Computed values

a-Si3N4 surface bearing 4.3 NH2 groups and 4.3 NH groups per nm², reaction N-H* + Ru(EtCp)2 → N-Ru(EtCp)* + EtCpH (Ru(EtCp)2 = bis(ethylcyclopentadienyl)ruthenium) at a full inhibitor layer of (3-aminopropyl)triethoxysilane (bound by APTES → SiC9H22NO3* + H*; 1.7 per nm²), 1.16 nm² cell by HSE06-D3(BJ)//r2SCAN+rVV10 (remark: not checked against measurements; an unconfirmed saddle; its edge-sharing tetrahedra may be unusually reactive; one patch of a glass that a learned potential made; the reference layer relaxed to a lower form; the slab has a lower form) => ΔE‡ relative to the separated reactants 2.09 eV, energy barrier with respect to the adsorbed state 2.99 eV, inhibitor-induced shift in transition-state energy (inhibited minus uninhibited surface, each at its best site) 0.41 eV
clean W(110), reaction MoO2(acac)2 → C10H13MoO6* + H* (by C-H scission; MoO2(acac)2 = bis(acetylacetonato)dioxomolybdenum) at a full inhibitor layer of aniline (bound by aniline → C6H6N* + ½ H2; 2.7 per nm²), 1.48 nm² cell by r2SCAN+rVV10 (remark: not checked against measurements) => ΔE‡ relative to the separated reactants -0.51 eV, energy barrier with respect to the adsorbed state 2.60 eV, inhibitor-induced shift in transition-state energy (inhibited minus uninhibited surface, each at its best site) 5.79 eV
clean Ru(0001), reaction [C2H5O]* + Ru(EtCp)(dmpd) → dmpd* + [C2H5O]Ru(EtCp) (Ru(EtCp)(dmpd) = (2,4-dimethylpentadienyl)(ethylcyclopentadienyl)ruthenium) at a full inhibitor layer of ethanol (bound by EtOH → C2H5O* + ½ H2; 5.7 per nm²), 1.57 nm² cell by r2SCAN+rVV10 (remark: not checked against measurements; a higher saddle may lie on the way; an inhibitor lifts off the surface, over an unknown barrier; from a constrained structure, not a true saddle) => ΔE‡ relative to the separated reactants 2.41 eV, energy barrier with respect to the adsorbed state 3.02 eV
hydroxylated m-ZrO2(-111) with 4.5 × 10¹⁴ bridging OH/cm², reaction O-H* + MoO2Cl2 → O-MoO2Cl* + HCl at a full inhibitor layer of butanethiol (bound by BuSH + OH* → C4H9S* + H2O; 3.0 per nm²), 1.33 nm² cell by ωB97M-V//r2SCAN+rVV10 (remark: not checked against measurements; from a constrained structure, not a true saddle; the products lie above the transition state) => ΔE‡ relative to the separated reactants -0.86 eV, inhibitor-induced shift in transition-state energy (inhibited minus uninhibited surface, each at its best site) 1.28 eV
native-oxide model for ruthenium consisting of a disordered RuO2 layer on Ru(0001) with 3.8 OH per square nanometre, reaction O-H* + Hf(NEtMe)4 → O-Hf(NEtMe)3* + HNEtMe (Hf(NEtMe)4 = tetrakis(ethylmethylamido)hafnium), 1.57 nm² cell by RPBE//r2SCAN+rVV10 (remark: r2SCAN+rVV10 missed its lab check on barriers; a lower path may exist; a structure isn't fully relaxed; its electronic state is in doubt; one patch of a glass that a learned potential made) => ΔE‡ relative to the separated reactants 1.05 eV
amorphous HfO2 with 6.7 OH/nm², reaction O-H* + HfCp(OMe)3 → O-Hf(OMe)3* + CpH (HfCp(OMe)3 = (cyclopentadienyl)trimethoxohafnium) at a full inhibitor layer of acetic acid (bound by AcOH + OH* → C2H3O2* + H2O; 6.7 per nm²), less one molecule per cell,, 1.19 nm² cell by optB88-vdW//r2SCAN+rVV10 (remark: not checked against measurements; a surface atom is drawn up, over an unknown barrier; an unconfirmed saddle; one patch of a glass that a learned potential made) => ΔE‡ relative to the separated reactants 0.43 eV, energy barrier with respect to the adsorbed state 1.41 eV, inhibitor-induced shift in transition-state energy (inhibited minus uninhibited surface, each at its best site) 2.07 eV
clean Cu(111), reaction [C3H2N2]H* + Ru(EtCp)2 → [C3H2N2]Ru(EtCp)* + EtCpH (Ru(EtCp)2 = bis(ethylcyclopentadienyl)ruthenium) at a full inhibitor layer of imidazole (bound by imidazole → C3H3N2* + ½ H2; 6.1 per nm²), less one molecule per cell,, 1.48 nm² cell by rev-vdW-DF2//r2SCAN+rVV10 (remark: not checked against measurements; a higher saddle may lie on the way; a spectator ligand has slipped on or left its metal; an unconfirmed saddle) => ΔE‡ relative to the separated reactants 3.19 eV, energy barrier with respect to the adsorbed state 3.80 eV
bare TiN(100), reaction Ru(tmm)(CO)3 → Ru(tmm)(CO)2* + CO* (Ru(tmm)(CO)3 = tricarbonyl(trimethylenemethane)ruthenium) at a full inhibitor layer of diethyl sulfide (bound by Et2S → C2H5S* + C2H5*; 2.2 per nm²), less one molecule per cell,, 1.78 nm² cell by optB88-vdW//r2SCAN+rVV10 (remark: not checked against measurements; from a constrained structure, not a true saddle) => ΔE‡ relative to the separated reactants -0.56 eV, energy barrier with respect to the adsorbed state 0.60 eV, inhibitor-induced shift in transition-state energy (inhibited minus uninhibited surface, each at its best site) 0.01 eV
hydroxylated α-cristobalite SiO2(101) (4.9 single silanols/nm²), reaction Ru(tmm)(CO)3 → Ru(tmm)(CO)2* + CO (Ru(tmm)(CO)3 = tricarbonyl(trimethylenemethane)ruthenium) at a full inhibitor layer of (dimethylamino)trimethylsilane (bound by SiMe3(NMe2) + H* → SiC3H9* + C2H7N; 2.5 per nm²), less one molecule per cell,, 1.63 nm² cell by r2SCAN+rVV10 (remark: not checked against measurements) => ΔE‡ relative to the separated reactants 1.15 eV, energy barrier with respect to the adsorbed state 1.91 eV, inhibitor-induced shift in transition-state energy (inhibited minus uninhibited surface, each at its best site) 0.04 eV, adsorbed-product state energy with respect to the isolated reactants 0.73 eV, reaction energy from the separated reactants to the separated products 1.01 eV
clean Mo(110), reaction MoF6 → MoF4* + F* + F* at a full inhibitor layer of (dimethylamino)trimethylsilane (bound by SiMe3(NMe2) → SiC5H14N* + ½ H2; 2.0 per nm²), 1.54 nm² cell by rev-vdW-DF2//r2SCAN+rVV10 (remark: not checked against measurements; other bonds change too; the inhibitors move aside, over an unknown barrier) => ΔE‡ relative to the separated reactants -2.76 eV, adsorbed-product state energy with respect to the isolated reactants -3.45 eV
amorphous MoO3, OH coverage 4.1 nm⁻² (native MoOx model), reaction O-H* + HfCl4 → O-HfCl3* + HCl at a full inhibitor layer of bis(dimethylamino)dimethylsilane (bound by SiMe2(NMe2)2 + H* → SiC4H12N* + C2H7N; 2.0 per nm²), 1.46 nm² cell by rev-vdW-DF2//r2SCAN+rVV10 (remark: not checked against measurements; from a constrained structure, not a true saddle; one patch of a glass that a learned potential made; the products lie above the transition state; the top may be a constrained point on the way into the layer) => ΔE‡ relative to the separated reactants -0.59 eV, inhibitor-induced shift in transition-state energy (inhibited minus uninhibited surface, each at its best site) -0.10 eV
hexagonal La2O3(0001) surface with a hydroxyl density of 10.0 OH/nm², reaction [C4H9S]* + Ru(tmm)(CO)3 → [C4H9S]Ru(tmm)(CO)2* + CO (Ru(tmm)(CO)3 = tricarbonyl(trimethylenemethane)ruthenium) at a full inhibitor layer of butanethiol (bound by BuSH + OH* → C4H9S* + H2O; 5.8 per nm²), 1.20 nm² cell by HSE06-D3(BJ)//r2SCAN+rVV10 (remark: not checked against measurements; from a constrained structure, not a true saddle; the slab has a lower form; the surface has many forms, and lower ones may exist) => ΔE‡ relative to the separated reactants 6.03 eV, energy barrier with respect to the adsorbed state 6.36 eV